DFT results

compound & space group & case & functional & remark & result \\
\hline
β-Si3N4(0001) slab carrying 6.0 OH and 6.0 NH surface groups per nm² & - & reaction N-H* + Hf(OiPr)4 → N-Hf(OiPr)3* + iPrOH (Hf(OiPr)4 = tetraisopropoxohafnium), 1.50 nm² surface unit cell & r2SCAN+rVV10 & the slab has a lower form & length of the Hf-N bond created by the reaction, measured in the product 2.21 Å \\
interstitially incorporated O2 molecule in amorphous gallium-zinc oxide (Ga:Zn molar ratio of 1:5) & - & at the edge of a void, where it stays an S = 1 O2 molecule at net charge 0, one O with no metal neighbor and the other attached to Zn at 2.47 Å & DD-PBE0 & a learned potential made the glass; not checked against measurements, and a related check on crystals missed; one site in one model; includes a lasting rearrangement of the glass & (0/2-) transition level below the conduction band 1.50 eV; (-/2-) double acceptor level below the conduction band 1.57 eV \\
Si(100)-(2×1), with one F on each dimer atom & - & one impact of a neutral 25 eV Ar atom, incident along the normal, aimed at a point 0.1 Å from the middle of the widest gap between the top atoms, on a line that passes 1.89 Å from Si 1.2 Å below the top and 0.15 Å from Si 2.5 Å below the top, slab at 0 K, depths below the host's highest atom, negative above it & r2SCAN molecular dynamics & one trajectory, not a mean & projectile–nearest-atom separation at 37.6 fs 2.00 Å; projectile–nearest-atom separation at 46 fs 1.61 Å; projectile–nearest-atom separation at 130.5 fs 3.44 Å; projectile–nearest-atom separation at 256.5 fs 2.51 Å; projectile–nearest-atom separation at 424.5 fs 2.82 Å; projectile–nearest-atom separation at 550.5 fs 2.58 Å \\
gas-phase reaction Ru(Me-amd)2(CO)2 + NH3 → Ru(NH2)(Me-amd)(CO)2 + HMe-amd & - & Me-amd: N,N'-dimethylacetamidinato & PBE0-D3(BJ) & - & modulus of the imaginary harmonic frequency of the transition structure 860 1/cm; transition-state N-H bond length (bond being broken) 1.313 Å; transition-state Ru-N bond length (bond being broken) 3.230 Å; d_TS(N-H), forming bond 1.232 Å; d_TS(Ru-N), forming bond 2.118 Å \\
Cl at the Σ7 [0001] symmetric tilt grain boundary with (21-30) boundary plane in hcp Ru & - & substitutional at Ru site, 1.64 solute atoms/nm² & DFT (r2SCAN) & - & shortest Cl-Ru contact 2.23 Å; Bader charge of the Cl solute -0.54 e; change in grain boundary normal expansion with respect to the clean boundary -0.01 Å \\
B3CoMo3 & #63 & r²SCAN geometry, a < b < c setting & DFT (PBEsol) & - & G/A (ballistic) across (001) 0.540 ×10¹⁵ S/m²; G/A (ballistic) across (100) 0.498 ×10¹⁵ S/m²; G/A (ballistic) across (010) 0.386 ×10¹⁵ S/m²; G/A (ballistic) across (110) 0.493 ×10¹⁵ S/m²; G/A (ballistic) across (101) 0.505 ×10¹⁵ S/m²; G/A (ballistic) across (011) 0.469 ×10¹⁵ S/m² \\
amorphous InGaZnO4 of low density (4.75 g/cm³) & - & O atom (bonded to 2 In and 1 Ga at 1.85 to 2.16 Å), defect-free, quenched sample 7 & LAK on r2SCAN geometries & such values missed their lab check; a learned potential made the glass & NQCC C_Q for ¹⁷O 4.95 MHz \\
Ge & #227 & 1/2[1-10](111) slip, on the shuffle plane, 3% out-of-plane compression, constant-stress work term included & DFT (r2SCAN) & not checked against measurements & γ_us (normal relaxation only) 1566 mJ/m²; position of the unstable stacking fault as a fraction of the slip vector (normal relaxation only) 0.5; maximum restoring stress, relaxation along the plane normal only 13.63 GPa \\
Mo substituting for Al at the Σ3 (111)[1-10] symmetric tilt grain boundary in NiAl with the CsCl structure & - & substitutional at an Al site 1.8 Å from the GB plane, one solute per 0.57 nm² & DFT (r2SCAN) & not checked against measurements & solute binding energy relative to a substitutional site in bulk NiAl, negative if bound -0.57 eV \\
(Ca, Hf)-codoped w-AlN with Ca on 16.7% and Hf on 16.7% of cation sites & - & (0001) thin film under -3% biaxial strain, one quasirandom Al32Ca8Hf8N48 supercell & DFT (PBEsol) & not checked against measurements & static dielectric constant perpendicular to c at fixed strain 10.21; static dielectric constant along c at fixed strain 11.96 \\
Sn_Nb in Nb(110) (site depth 4.6 Å) & - & - & rev-vdW-DF2 & - & signed vertical distance of Sn above the clean slab's top atoms -4.54 Å; deviation of the tin atom from the regular lattice position 0.04 Å; minimum Sn–Nb interatomic distance 2.92 Å; Bader net atomic charge Q(Sn) -0.73 e; largest atomic displacement in the host lattice 0.12 Å \\
Cu Σ5 (001) twist GB (fcc) with P & - & one segregated atom for every 0.64 nm² of boundary & DFT (PBEsol) & only its sign in r2SCAN was checked against measurements & Rice-Wang strengthening energy per solute atom (positive = strengthening, negative = embrittling), solute left at its as-cleaved site -0.38 eV \\
bulk Ga2O3 & C2/m & etch reaction 1/2 Ga2O3(s) + 3 HCOOH(g) → Ga(HCOO)3(g) + 1.5 H2O(g) & ωB97M-V//r2SCAN+rVV10 & only r2SCAN+rVV10 has a lab check's verdict & overall ΔE per removed atom 0.59 eV \\
the gas-phase dissociative ionization e⁻ + RuF2(OH) → RuF(OH)⁺ + F + 2 e⁻ & - & - & B2GP-PLYP-D3(BJ)//ωB97X-D3(BJ) & not checked against measurements; a ground state's spin is unsure & 0 K thermochemical threshold energy 12.94 eV \\
pristine (010) facet of Pnma NiSi (smallest lattice constant b) & - & O atom (bonded to C, and to Si of the surface; accepting an H bond from O) of intact adsorbed hexafluoroacetylacetone (enol), θ = 0.89 nm⁻² & r2SCAN+rVV10 & the thin slab distorts; the surface is metastable, as it has a lower form & bonded O–C distance 1.43 Å; r(O_ads–Si_surf) 1.77 Å; H-to-acceptor distance in the hydrogen bond received from oxygen 1.50 Å; height relative to the topmost heavy atom of the surface before adsorption 1.7 Å \\
bare Pt(111) slab & - & surface Pt atom (bonded to 9 Pt, and to Hf of the adsorbate; level with the adsorbate-free surface's top heavy atom; one of 3 alike) beside the adsorbed product of the step HfCl4 → HfCl3* + Cl*, θ = 0.94 nm⁻² & PBEsol ΔSCF on r2SCAN+rVV10 geometries & its lab check passed, but had no case like this; the program warned about the relaxation's electronic state; the product may have lower forms & Pt 4f7/2 XPS peak position on a Fermi-referenced binding-energy scale calibrated with one measured line 71.00 eV; XPS chemical shift of Pt 4f7/2 from the substrate component -0.06 eV \\